[SevenNet-0 (machine-learned potential)] Pd₈W (I4/mmm): lowest zone-center optical phonon frequency (negative if imaginary) = 87.58 cm^-1
[DFT-PBEsol] Nb₂SnBaO₈ (C2/m): lowest zone-center optical phonon frequency (negative if imaginary) = 34.45 cm^-1
[DFT-PBEsol] SnNb₅ (Cmmm): lowest zone-center optical phonon frequency (negative if imaginary) = 89.29 cm^-1
[Stillinger-Weber (force field)] Zn5SSe2Te2 (Cm): lowest zone-center optical phonon frequency (negative if imaginary) = 77.38 cm^-1
[PET-OMat-S (machine-learned potential)] SnPb₄Se₄Te (Cm): lowest zone-center optical phonon frequency (negative if imaginary) = 21.01 cm^-1
[MACE-MPA-0 (machine-learned potential)] ordered AlP₀.₄Sb₀.₆ (Imm2): lowest zone-center optical phonon frequency (negative if imaginary) = 57.71 cm^-1
[PET-OMAD-S (machine-learned potential)] ordered Mg₀.₅Cd₀.₅S₀.₅Se₀.₅ (Cm): lowest zone-center optical phonon frequency (negative if imaginary) = 39.30 cm^-1
[DFT-PBEsol] ZnRh₂Y₃Mg₃ (P-62m): lowest zone-center optical phonon frequency (negative if imaginary) = 93.71 cm^-1
[DFT-PBEsol] ScZr2Ni2 (P4/mbm): lowest zone-center optical phonon frequency (negative if imaginary) = 65.72 cm^-1
[MACE-MPA-0 (machine-learned potential)] ZnRh₂Ca₂ (C2/c): lowest zone-center optical phonon frequency (negative if imaginary) = 66.37 cm^-1
[PET-OMat-S (machine-learned potential)] CdCs₂AsH (P2₁/m): lowest zone-center optical phonon frequency (negative if imaginary) = 29.86 cm^-1
[DFT-PBEsol] Lu₂Si₂O₇ (P2₁/c): lowest zone-center optical phonon frequency (negative if imaginary) = 54.61 cm^-1
[DFT-PBEsol] ordered Hf₀.₇₅Ti₀.₂₅P (P3m1): lowest zone-center optical phonon frequency (negative if imaginary) = 90.51 cm^-1
[PET-OMAD-S+D3(BJ) (machine-learned potential)] ScBaTe₃ (C2/m): lowest zone-center optical phonon frequency (negative if imaginary) = 28.81 cm^-1
[PET-MAD-S 1.6 (machine-learned potential)] LaBaS₂F (P4/nmm): lowest zone-center optical phonon frequency (negative if imaginary) = 24.81 cm^-1
[MACE-MPA-0 (machine-learned potential)] SnNi₂As (Pmmn): lowest zone-center optical phonon frequency (negative if imaginary) = 74.47 cm^-1
[DFT-r2SCAN] Sc3HfCu2 (P4mm): lowest zone-center optical phonon frequency (negative if imaginary) = 73.53 cm^-1
[DFT-PBEsol] Pt₂Hf₃Sc (Pmc2₁): lowest zone-center optical phonon frequency (negative if imaginary) = 58.88 cm^-1
[MACE-MPA-0 (machine-learned potential)] Al₃Co₂ (R-3m): lowest zone-center optical phonon frequency (negative if imaginary) = 79.02 cm^-1
[PET-OMat-S (machine-learned potential)] BaCa2Br6 (P-31m): lowest zone-center optical phonon frequency (negative if imaginary) = 22.86 cm^-1
[DFT-PBEsol] CrNbTe₅ (P2₁/m): lowest zone-center optical phonon frequency (negative if imaginary) = 33.50 cm^-1
[DFT-PBEsol] GaZn₂Ag₈ (C2/m): lowest zone-center optical phonon frequency (negative if imaginary) = 51.50 cm^-1
[DFT-PBEsol] Pd₇Fe₂ (Fmmm): lowest zone-center optical phonon frequency (negative if imaginary) = 108.8 cm^-1
[DFT-PBEsol] AlMoSb (I4mm): lowest zone-center optical phonon frequency (negative if imaginary) = 184.9 cm^-1